Task: estimate the r2SCAN result for an O atom (bonded to 1 In and 3 Zn; to 3 Zn without the defect; 3.25 Å from the defect) at interstitial H (charge -1; as a hydroxyl; nearest metals Zn at 2.5 Å, Ga at 2.5 Å, In at 2.6 Å, In at 2.7 Å and Zn at 3.0 Å) in low-density non-crystalline InGaZnO4 (mass density 5.24 g/cm³) (remark: not checked against measurements; a learned potential made the glass; metals trap two of the electrons, and in HSE06 such forms are almost never as stable as charge +1; includes a lasting rearrangement of the glass; without the cell's charged background, about 0.2 eV higher per unit of positive charge; with the core hole its sign may differ).
Answer: initial-state O 1s binding-energy shift (relative to its element's mean in the defect-free film) -0.24 eV and initial-state O 1s binding-energy shift (relative to the same atom without the defect) 0.18 eV